Calculated properties

NbAgCu4 (space group F-43m) by PET-OMAD-S (machine-learned potential) → lowest zone-center optical phonon frequency (negative if imaginary) 81.39 cm-1
Mg2La2Ag3AuIn2 (space group C2) by DFT-r2SCAN → lowest zone-center optical phonon frequency (negative if imaginary) 37.79 cm-1
Cd4SnSe3Te2 (space group R3m), on the lattice of Pb4SnSe3Te2 by DFT-PBEsol (remark: doubtful: a control may not isolate what it is meant to, or may not be quite as described) → lowest zone-center optical phonon frequency (negative if imaginary) -38.40 cm-1
ordered Sn0.25Si0.75 (space group Cm) by DFT-PBEsol → lowest zone-center optical phonon frequency (negative if imaginary) 52.41 cm-1
Ta2TiSi2C5 (space group P3m1), -4.5% biaxial strain in the (11-20) plane by DFT-PBEsol → lowest zone-center optical phonon frequency (negative if imaginary) 47.18 cm-1
AgH2N (space group P-42_1m) by DFT (LDA) → lowest zone-center optical phonon frequency (negative if imaginary) -190.0 cm-1
Ba2SH2 (space group P-3m1), at 1.5 GPa by DFT-PBEsol → lowest zone-center optical phonon frequency (negative if imaginary) 76.05 cm-1, ⟨ε∞⟩ 4.494, long-wavelength index of refraction (isotropic average) 2.120, birefringence n∥ − n⊥ relative to the optic axis 0.015
ScTi5W2Zn4 (space group I4/mmm) by PET-OMat-S (machine-learned potential) → lowest zone-center optical phonon frequency (negative if imaginary) 79.00 cm-1
Hf3InN (space group Pm-3m) by rVV10 → lowest zone-center optical phonon frequency (negative if imaginary) 78.58 cm-1
Ga5NAs4 (space group R3m) by DFT-r2SCAN → lowest zone-center optical phonon frequency (negative if imaginary) 46.06 cm-1
SiGe4C (space group P3m1), at 6 GPa by DFT-PBEsol → lowest zone-center optical phonon frequency (negative if imaginary) 55.04 cm-1
ordered CuGaS0.5Se1.5 (space group C2) by DFT-PBEsol → lowest zone-center optical phonon frequency (negative if imaginary) 65.05 cm-1
ordered Sc0.25In0.25Al0.5N (space group P-4m2), at 2.5 GPa by SevenNet-0 (machine-learned potential) → lowest zone-center optical phonon frequency (negative if imaginary) 118.9 cm-1
monoclinic NiP2 by DFT-r2SCAN → lowest zone-center optical phonon frequency (negative if imaginary) 121.1 cm-1, mean κ_lat (T = 300 K) 45.12 W/m-K, orientation-averaged phonon thermal conductivity at room temperature for isotopically pure material 47.39 W/m-K
SrPb3S4 (space group R-3m), +1% uniaxial strain along [1-100], other dimensions held by DFT-PBEsol → lowest zone-center optical phonon frequency (negative if imaginary) 35.53 cm-1
ordered Cd0.5Zn1.5SnO4 (space group R-3m) by PET-OMAD-S (machine-learned potential) → lowest zone-center optical phonon frequency (negative if imaginary) 82.36 cm-1, mean κ_lat (T = 300 K) 5.299 W/m-K, κ_lat ⊥ c at room temperature 5.080 W/m-K, c-axis lattice thermal conductivity at room temperature 5.739 W/m-K, orientation-averaged phonon thermal conductivity at room temperature for isotopically pure material 5.367 W/m-K
YZn2Ge (space group P4/mmm), +1.6% biaxial strain in the (001) plane by DFT (LDA) → lowest zone-center optical phonon frequency (negative if imaginary) 79.20 cm-1
FeGe2 (space group I4/mcm), at 9 GPa by MACE-MPA-0 (machine-learned potential) → lowest zone-center optical phonon frequency (negative if imaginary) 128.9 cm-1
ordered Cd0.5Zn0.5S0.75Te0.25 (space group R3m) by DFT-r2SCAN → lowest zone-center optical phonon frequency (negative if imaginary) 22.87 cm-1
ordered Cd0.5Zn0.5S (space group Pmn2_1), on the lattice of HgZnS2 by DFT-HSE06 → lowest zone-center optical phonon frequency (negative if imaginary) 52.87 cm-1
ScGe2 (space group Cmcm), -1% biaxial strain in the (001) plane by PET-OMat-S (machine-learned potential) → lowest zone-center optical phonon frequency (negative if imaginary) 89.39 cm-1
YSc3Cu4 (space group P4/mmm) by DFT-PBEsol → lowest zone-center optical phonon frequency (negative if imaginary) 17.93 cm-1
B33 ZrPd by PET-OMAD-S (machine-learned potential) → lowest zone-center optical phonon frequency (negative if imaginary) 103.8 cm-1
TiAg (space group Pmma) by DFT-HSE06 → lowest zone-center optical phonon frequency (negative if imaginary) 87.06 cm-1
WPtAgAl (space group F-43m) by DFT-r2SCAN → lowest zone-center optical phonon frequency (negative if imaginary) 99.43 cm-1
NbIrSi (space group F-43m) by DFT (LDA) → lowest zone-center optical phonon frequency (negative if imaginary) 236.7 cm-1
HfCoZn (space group Cmcm), +1.5% uniaxial strain along [100], other dimensions held by DFT-HSE06 → lowest zone-center optical phonon frequency (negative if imaginary) 113.2 cm-1
LuBiO4 (space group P2/c) by PET-OMat-S+D3(BJ) (machine-learned potential) → lowest zone-center optical phonon frequency (negative if imaginary) 55.02 cm-1
Ba2Ag2Al (space group Immm) by HSE12s → lowest zone-center optical phonon frequency (negative if imaginary) 63.17 cm-1
Zr2Pt2AlSb (space group I-42d) by DFT-HSE06 → lowest zone-center optical phonon frequency (negative if imaginary) 102.4 cm-1
Ti3Sn (space group Pm-3n) by DFT-PBEsol → lowest zone-center optical phonon frequency (negative if imaginary) 93.12 cm-1
Cs2PdH3Cl (space group Amm2) by LC-ωPBE → lowest zone-center optical phonon frequency (negative if imaginary) 48.20 cm-1